compound, space group, system, functional, remark, result, experiment
YGe3, Cmcm, -, LDA, -, formation energy per atom -0.55 eV atom⁻¹, -
Re3B4(10-10) surface, P63/mmc, -, r2SCAN, -, surface energy σ 3.46 J/m^2, -
Na2CuSbS4, I-4, -, HSE06, -, "calculated smallest direct band-gap energy Eg,dir 2.12 eV; calculated band-gap energy (incl. SOC) 2.11 eV; ρ 3.02 g/cc; signed distance to the hull of all other phases (positive above) 9 meV per atom", -
Hf5Si3, P63/mcm, compare: mixture, LDA, -, volume V calculated within the local density approximation (LDA) 17.56 Å^3/atom; formation energy in the local density approximation -0.804 eV atom⁻¹, formation enthalpy -559 kJ/mol (298 K)
wurtzite AlAs, P63mc, (10-10) surface, r2SCAN, -, ionisation energy 5.59 eV, AlAs (F-43m): ionisation energy 6 eV
Li14MnN5, Cmcm, -, r2SCAN, -, maximum magnetic moment on an individual atom 3.18 μB; μ0M 0.00 T; energy change from FM to the most stable non-FM ordering -2 meV per magnetic atom, -
Li2CaTiO4, I-42m, -, r2SCAN+U, -, modulus of rigidity 36 GPa; modulus of elasticity in tension 95 GPa, -
Ag5Ga6O12, P-3m1, neutral O monovacancy (V_O), r2SCAN, -, ΔM_tot per vacancy 0.00 μB, -
Zr7Ni8RuAs8, Pm, -, r2SCAN, the magnetic order is undecided, maximum magnetic moment on an individual atom 0.54 μB; μ0M 0.03 T; absolute value of the spin polarization at EF 1 %; energy change from FM to the most stable non-FM ordering 0.7 meV per magnetic atom, -
B2 TiRe, -, -, r2SCAN, -, ρ 13.00 g/cc; signed distance to the hull of all other phases (positive above) 49 meV per atom; E_coh 6.54 eV atom⁻¹; density of states at the Fermi level 0.71 per eV per atom, -
Zr4Sb5, P63/mcm, -, r2SCAN, -, formation energy per atom -0.56 eV atom⁻¹, -
Li2Ba2AgAsTe2, P63/mmc, "neutral Te monovacancy (V_Te), Te-rich growth conditions", r2SCAN+rVV10, -, defect formation energy 4.49 eV, -
Ag2MgO4, I41/amd, -, HSE06, -, calculated E_gap 2.25 eV, -
Pd5Cu2Ga, P4/mmm, -, r2SCAN, -, magnetization M 0.00 μB per atom, -
In2Sn2O7, Fd-3m, -, r2SCAN, -, formation energy per atom -1.76 eV atom⁻¹, -
RbTlBi2Se4, R-3m, -, G0W0 with spin-orbit coupling, -, calculated E_gap 0.68 eV, -